Computed values

Crystal, Space group, System, Theory, Remark, Result
H_i in an a-SiO2 stack between TaN(001) electrodes with 4.0 O/nm² in excess, -, "interface 1, 8.2 Å from the electrode's outermost plane, within the amorphous SiO2, 8.0×10¹³ per cm²", LAK, one site in one model; includes a wider rearrangement of the stack; only one void was searched; not checked against measurements, "defect formation energy, E_F set by the metal electrode, μ from the total energy of the H2 molecule -2.37 eV"
gaseous WCl4, -, name: tungsten tetrachloride, ωB97X-D3(BJ), -, distance from central W to ligand Cl 2.244 Å; smallest angle between two W–Cl bonds at the same W atom 109 deg; largest Cl–W–Cl bond angle 110 deg
"a-InGaZnO4 (low density, 5.53 g/cc)", -, "Ga atom (neighbours O at 1.82, 1.85 and 1.87 Å; nearest metal Zn at 2.88 Å; 1.65 Å from the defect) with the most spin in its sphere at an O vacancy (charge +1; the missing O was bonded to 1 In and 2 Ga; nearest metals Ga at 1.7 Å, In at 2.2 Å, Ga at 2.5 Å, Zn at 3.0 Å and Ga at 3.5 Å)", r2SCAN meta-GGA, a learned potential made the glass; it may ionize in a larger cell; this form is never the stable one in HSE06, s-orbital spin population in the atom's PAW sphere 0.093 electrons; p-orbital spin population in the atom's PAW sphere 0.095 electrons; d spin density integrated over the atom's PAW sphere 0.009 electrons
amorphous Al2O3 with 7.2 OH per nm², -, "tricarbonyl(1,3-cyclohexadiene)ruthenium adsorbed, 1.11 nm² cell, gas at 10 Pa", transition-state theory on rev-vdW-DF2//r2SCAN+rVV10, not checked against measurements; one patch of a glass that a learned potential made; the slab has a lower form, "log10 of the equilibrium fractional coverage of the molecular (non-dissociated) precursor state at 250 °C, ignoring its reactions -7.6"
"OH/monoclinic ZrO2(-111) adsorption system, bare surface", -, "molecular adsorption, coverage 0.75 nm⁻²", rev-vdW-DF2//r2SCAN+rVV10, not checked against measurements, E_ad (negative values indicate attraction to the surface) -1.87 eV
Si–O bond-breaking reaction of the OH⁻ anion with the zirconium silicate cluster Si(OH)3-OZr(OH)3 in water, -, "3 additional explicit H₂O, etchant at 1 mol L⁻¹, alternative pathway (associative) rather than the lowest found", ωB97M-V/SMD//B3LYP-D4, "this method missed its lab check; the metal has fewer neighbors than in many solids, so may react far more easily than its film; the metal may hold too few waters; forms with a further bridge, which can be much lower, were left out", maximum Gibbs energy rise from the reactants or any minimum to a later transition state at 25 °C 77.6 kJ mol⁻¹
elementary step CH3CH(CH3)OH* + * → CH3C(CH3)OH* + H* on Ni(111), -, -, rev-vdW-DF2, not checked against measurements, "reaction energy relative to isolated adsorbed species, without coadsorbate interactions 0.13 eV"
c-Si, -, "substitutional Ge atom adjacent to the Cr interstitial, charge +1, spin 5/2, about C2v symmetry, nucleus: Si with 4 Si at 2.33 to 2.35 Å, 4.82 Å from the atom with the most spin, mean of 2 alike", HSE06 hybrid DFT, the isotropic part lacks core polarization, A_iso(²⁹Si) -3.64 MHz; ²⁹Si dipolar hyperfine coupling T (A∥ = a_iso + 2T) -0.25 MHz
SiC, No. 186, "Ti_Si at a 90° Si-core Shockley partial on the (0001) basal plane, 4H polytype, Burgers vector 1/3⟨1-100⟩, line along ⟨11-20⟩, glide plane (0001), core structure: glide set, with the double-period reconstruction, one defect per 12.3 Å of line", HSE06 on r2SCAN geometries, not checked against measurements, "equilibrium charge state q at the dislocation core for E_F = E_VBM + E_g/2 0.00 e; equilibrium charge state q in the bulk for E_F = E_VBM + E_g/2 0.00 e; charge transition level ε(+2/0) at the dislocation core, relative to the bulk VBM 0.82 eV; charge transition level ε(0/-1) at the dislocation core, relative to the bulk VBM 2.39 eV; ε(0/-1) − E_VBM in the bulk 3.00 eV"
"Li and Ga co-doped wurtzite ZnO (8.33% and 8.33% of cation sites, respectively)", -, "stress-free, single Zn40Li4Ga4O48 special quasirandom structure, collective polarization reversal through the hexagonal-BN-like intermediate", r2SCAN+rVV10, this method missed its lab check; real films switch at far lower fields, "intrinsic coercive field from max. dE/dP along the path, forward switching 13.8 MV/cm; intrinsic coercive field for backward switching, from the steepest slope of the energy path 12.8 MV/cm"
the reaction SiC* → C* + Si* on Si-terminated NbSi2(10-12), -, -, r2SCAN+rVV10//rev-vdW-DF2, the same calculation in rev-vdW-DF2 missed its lab check, activation energy from the adsorbed reactant 1.58 eV
rutile TiO2 with 2 Ti replaced by Al and 1 oxygen vacancy in a supercell of 16 formula units, -, "lowest arrangement found, (101) film at 0% biaxial strain, space group Fmm2, the ideal rutile cell's axes, single domain at 0 K and fixed strain", r2SCAN+rVV10 with PBEsol's Born charges and ε∞, "this method missed its lab check; functionals give different space groups; for one orientation of the dopants; the cell is polar, so this may be a frozen ferroelectric's response; r2SCAN+rVV10 missed a lab check of how strain shifts anatase's soft mode; undoped rutile TiO2 comes out much too soft", induced polarization along the film normal at E = 1 MV/cm (softer bias polarity) 17.00 μC cm⁻²; dielectric energy storage density under 1 MV/cm perpendicular to the film for the softer field sign 6.03 J/cm³